Calculated properties

* CuIrS₂ (copper iridium sulfide) (P2₁/m), (110) facet, t_film = 12.2 Å: HSE12 VBM depth below vacuum 6.11 eV
* Rb₂LiAlH₆ (rubidium lithium aluminum hydride) (Fm3̄m), (110) facet, t_film = 8.4 Å: GGA-PBEsol VBM depth below vacuum 4.29 eV
* NiBi₂F₈ (nickel bismuth fluoride), neutral v_Bi in a sheet, 33-site supercell: HISS (remark: doubtful) VBM depth below vacuum 9.81 eV
* BaSnS₃ (barium tin sulfide) (Pnma), (001) facet, t_film = 7.3 Å: HSE VBM depth below vacuum 5.23 eV
* ordered Mg₀.₂Hg₀.₈S₀.₂Te₀.₈(100) surface (Imm2), t_film = 9.1 Å: mBEEF VBM depth below vacuum 5.41 eV
* GeSi₅(010) surface (P2₁/m), 5.8-Å-thick slab passivated with hydrogen: DFT-LDA VBM depth below vacuum 4.91 eV
* ordered K₀.₂Na₀.₈I(100) surface (Immm), t_film = 6.9 Å: HSE12 VBM depth below vacuum 6.19 eV
* Ge₃O₄, (010) surface slab, thickness ≈ 12 Å, S substituted for the outermost O: GGA-PBEsol VBM depth below vacuum 4.85 eV
* GeSiC (I41md), (110) surface, 14.2 Å film: vdW-DF2 VBM depth below vacuum 5.32 eV
* Zn₂Ba₂PAsO(010) surface (Cm), t_film = 4.0 Å: r²SCAN VBM depth below vacuum 3.32 eV
* Sr₂Ag₂PBi(112̄0) surface (P3m1), t_film = 9.3 Å: HSE VBM depth below vacuum 4.06 eV
* PbSn2Te3 (Immm), (100) surface, 9.0 Å film: N12 VBM depth below vacuum 4.22 eV
* InAlS3 (Cmc21), sheet, 3 layers: DFT-LDA VBM depth below vacuum 6.99 eV
* Sr₃Pd₂As₃ (strontium palladium arsenide) (Cmcm), (110) facet, t_film = 8.1 Å: HSE VBM depth below vacuum 3.27 eV
* Sn₃TiS₂Se₆ (Cm), atomically thin sheet, 2 layers thick: HSE06+D3 (remark: doubtful) VBM depth below vacuum 6.47 eV
* NaO₂Cl(100) surface (C2/c), t_film = 8.7 Å: GGA-PBEsol VBM depth below vacuum 5.18 eV
* SnCdNaKS₄(100) surface (I4̄), t_film = 13.9 Å: r²SCAN VBM depth below vacuum 6.27 eV
* Sr₂OTe(110) surface (Cmcm), t_film = 8.1 Å: HISS+SOC VBM depth below vacuum 4.80 eV
* Bi2STeI2 (Pm), sheet, 2 layers: HSE06+D3 (remark: doubtful) VBM depth below vacuum 6.59 eV
* GaMgNO(100) surface (Pca2₁), t_film = 5.6 Å: r²SCAN+SOC VBM depth below vacuum 5.22 eV
* MoSSe (R3m), sheet, 2 layers: rVV10 (remark: doubtful) VBM depth below vacuum 4.70 eV
* Y₂Cu₂O₅ (yttrium copper oxide) (C2/m), (010) facet, t_film = 3.9 Å: r²SCAN+rVV10+SOC VBM depth below vacuum 4.76 eV
* Rb2UO4 (I4/mmm), (100) surface, 8.7 Å film: TASK VBM depth below vacuum 3.30 eV
* Sr₂FeTaO₆ (strontium iron tantalum oxide), (010) surface slab, ca. 11 Å thick: r²SCAN (remark: not the ground state) VBM depth below vacuum 5.30 eV
* Sn2GeS3, sheet: WC VBM depth below vacuum 4.58 eV
* In₂B₂As₃Sb(010) surface (Cm), t_film = 5.6 Å: HSE VBM depth below vacuum 4.98 eV
* HfGeO₄(110) surface (I4₁/amd), t_film = 11.8 Å: r²SCAN+D3(BJ)-ATM VBM depth below vacuum 8.14 eV
* Ga₄InN₂As₃(112̄0) surface (R3m), t_film = 5.6 Å: DFT-LDA (remark: doubtful: the cell's symmetry or starting geometry may have kept it from a lower structure) VBM depth below vacuum 5.04 eV
* Sr₂ZnPBi(010) surface (P2₁/m), t_film = 8.9 Å: HSE VBM depth below vacuum 4.30 eV
* BaCdO₂ (barium cadmium oxide) (Pnma), (001) facet, t_film = 6.0 Å: HSE03 VBM depth below vacuum 5.75 eV
* ordered Cd₀.₈Hg₀.₂S₀.₆Te₀.₄(010) surface (Cm), t_film = 6.5 Å: r²SCAN+D4 VBM depth below vacuum 5.69 eV
* Mg₂ZnTe₃ (magnesium zinc telluride) (Cc), (010) facet, t_film = 20.1 Å: rev-vdW-DF2 VBM depth below vacuum 5.82 eV